DFT results

1. wurtzite AlN (space group P6₃mc, #186), complex formed by Y replacing Al and B replacing Al, charge +1, Cs symmetry: PBEsol at r2SCAN's lattice length of the shortest B–N bond at the defect center 1.463 angstrom